Relaxed structures from a DFT study of Ta substituting for W at the (114)[1-10] symmetric tilt grain boundary in C11b WSi2

They can include metastable forms and reference structures, such as a clean host or a free molecule. Learned potentials proposed many of the starting structures, and made any amorphous part.

A slab (Si96TaW47), relaxed in r2SCAN with the first 24 atoms held:
144
Lattice="6.8128 -5.9878 0 6.8128 5.9878 0 0 0 37.21" pbc="T T F"
Si 1.984 0.124 16.901
Si 6.526 0.124 16.901
Si 11.068 0.124 16.901
Si 6.538 -2.527 17.208
Si 4.267 3.461 17.208
Si 8.809 3.461 17.208
W 6.48 -5.102 17.763
W 4.209 0.886 17.763
W 8.751 0.886 17.763
Si 4.564 -1.54 18.155
Si 9.106 -1.54 18.155
Si 6.835 4.448 18.155
Si 7.688 -3.392 19.041
Si 5.416 2.596 19.041
Si 9.958 2.596 19.041
W 2.389 -0.975 19.374
W 6.931 -0.975 19.374
W 11.473 -0.975 19.374
Si 2.749 1.519 19.88
Si 7.291 1.519 19.88
Si 11.833 1.519 19.88
Si 4.812 -1.76 20.519
Si 9.355 -1.76 20.519
Si 7.083 4.228 20.519
Si 6.553 -5.511 6.497
Si 4.282 0.477 6.497
Si 8.824 0.477 6.497
W 2.011 0.802 7.521
W 6.553 0.802 7.521
W 11.095 0.802 7.521
Si 1.989 -1.669 7.926
Si 6.531 -1.669 7.926
Si 11.073 -1.669 7.926
Si 6.546 -4.018 8.268
Si 4.275 1.97 8.268
Si 8.817 1.97 8.268
W 4.268 -0.77 8.922
W 8.81 -0.77 8.922
W 6.539 5.218 8.922
Si 4.272 -3.313 9.294
Si 8.813 -3.313 9.294
Si 6.543 2.674 9.294
Si 1.999 0.069 9.887
Si 6.54 0.069 9.887
Si 11.082 0.069 9.887
W 6.542 -2.484 10.414
W 4.271 3.503 10.414
W 8.813 3.503 10.414
Si 6.541 -5.044 10.833
Si 4.27 0.944 10.833
Si 8.812 0.944 10.833
Si 4.27 -1.64 11.351
Si 8.812 -1.64 11.351
Si 6.541 4.348 11.351
W 8.813 -4.191 11.864
W 6.542 1.797 11.864
W 11.084 1.797 11.864
Si 1.999 -0.769 12.36
Si 6.541 -0.769 12.36
Si 11.083 -0.769 12.36
Si 6.542 -3.347 12.845
Si 4.271 2.641 12.845
Si 8.812 2.641 12.845
W 4.27 0.079 13.333
W 8.812 0.079 13.333
W 13.354 0.079 13.333
Si 4.269 -2.494 13.857
Si 8.811 -2.494 13.857
Si 6.54 3.494 13.857
Si 2 0.923 14.329
Si 6.542 0.923 14.329
Si 11.084 0.923 14.329
W 1.998 -1.629 14.84
W 6.54 -1.629 14.84
W 11.082 -1.629 14.84
Si 6.549 -4.224 15.323
Si 4.278 1.764 15.323
Si 8.82 1.764 15.323
Si 4.258 -0.766 15.773
Si 8.8 -0.766 15.773
Si 6.529 5.222 15.773
W 4.295 -3.345 16.298
W 8.837 -3.345 16.298
W 6.566 2.643 16.298
W 7.212 -5.219 20.924
W 4.941 0.767 20.924
W 9.482 0.767 20.923
Si 7.105 -2.66 21.409
Si 4.833 3.327 21.406
Si 9.375 3.327 21.406
Si 2.625 -0.077 21.879
Si 7.167 -0.079 21.881
Si 11.708 -0.077 21.879
W 4.872 -3.505 22.367
W 9.414 -3.505 22.368
W 7.143 2.481 22.366
Si 4.887 -0.915 22.922
Si 9.433 -0.915 22.922
Si 7.159 5.074 22.919
Si 7.148 -4.35 23.37
Si 4.877 1.632 23.363
Si 9.418 1.632 23.362
W 2.62 -1.789 23.855
W 7.162 -1.788 23.867
W 4.89 4.199 23.855
Si 2.608 0.773 24.374
Si 7.154 0.771 24.379
Si 11.7 0.773 24.374
Si 4.888 -2.64 24.849
Si 9.427 -2.64 24.849
Si 7.158 3.345 24.841
W 0.344 -0.069 25.348
W 4.882 -0.068 25.356
W 9.431 -0.068 25.357
Si 7.157 -3.5 25.882
Si 4.89 2.483 25.852
Si 9.424 2.483 25.852
Si 2.612 -0.914 26.37
Si 7.156 -0.913 26.396
Si 11.701 -0.914 26.37
W 7.157 1.637 26.792
W 2.608 1.651 26.805
W 11.709 1.65 26.805
Si 4.849 -1.807 27.323
Si 9.466 -1.806 27.323
Si 7.158 4.195 27.311
Si 7.157 -5.202 27.929
Si 4.89 0.813 27.929
Si 9.424 0.814 27.929
W 4.92 3.354 28.262
W 9.394 3.354 28.263
Ta 7.157 -2.628 28.449
Si 2.615 0.057 28.913
Si 11.7 0.051 28.908
Si 7.158 0.155 28.992
Si 4.652 -3.582 29.332
Si 2.85 2.407 29.335
Si 7.157 2.458 29.289
W 4.931 -1.098 29.69
W 9.385 -1.097 29.69
W 7.158 4.915 29.69
Si 2.632 -1.428 30.702
Si 11.684 -1.428 30.702
Si 7.158 -1.269 30.822
